- NaFeAlH<sub>6</sub> (sodium iron aluminum hydride) [No. 149], (0001)-plane biaxial strain: +1.5%, cell clamped out of plane: PET-MAD-S 1.6 (machine-learned potential) E<sub>strained</sub> − E<sub>unstrained</sub> 2.381 meV per atom, average in-plane normal stress (+ tensile, − compressive) 2.769 GPa
- CaGeTe<sub>2</sub> [No. 123]: r2SCAN directional harmonic mean hole mass ⟨1/m<sub>h</sub>*⟩⁻¹ 0.084 m_0, G<sub>Hill</sub> 28.65 GPa, E<sub>VRH</sub> 70.81 GPa, elastic stiffness c11 86.43 GPa, elastic stiffness c12 39.76 GPa, elastic stiffness c13 11.70 GPa
- Mn<sub>2</sub>IrO<sub>4</sub> (manganese iridium oxide) [No. 10]: PBEsol bulk elastic modulus 148 GPa
- HgSiSe [No. 156]: LDA density of states N(E) averaged over approximately E<sub>F</sub> ± 0.2 eV 0.289 states/eV per atom, mean Fermi velocity ⟨v<sub>F</sub>⟩ 8.337 10⁵ m/s
- Zn<sub>5</sub>HgSe<sub>3</sub>Te<sub>3</sub> [No. 156]: HSE06 calculated minimum direct band gap 1.173 eV
- Sr2Cu2HgO2Se2 [I4/mmm]: N12-SX calculated band gap 0.00 eV
- intermetallic CoTi<sub>2</sub>Cu<sub>2</sub> [No. 164]: EAM (force field) wavenumber of the lowest-lying optical phonon at the Brillouin zone centre (negative if imaginary) 65.17 1/cm
- C<sub>2</sub>H<sub>10</sub>BN [No. 14], under 1.5 GPa pressure: r2SCAN+rVV10 (remark: doubtful) CBM effective mass 1.91 m_0
- VCrB2 [C2/m]: PBEsol density of states N(E) averaged over approximately E<sub>F</sub> ± 0.4 eV 0.560 states/eV per atom
- HgN3 [P21/c], at 1.5 GPa: B1WC calculated minimum direct band gap 3.416 eV
- intermetallic MgHf<sub>2</sub>Pt<sub>4</sub>Zn [No. 166]: r2SCAN lattice parameter a 4.552 Å, lattice constant c 22.26 Å, crystallographic density D<sub>x</sub> 15.30 g/cm³, mean nearest-neighbour (NN) spacing 2.770 Å
- Ti2FeIr2CuGa2 [I222]: PET-OMat-S (machine-learned potential) heat of formation -0.56 eV atom⁻¹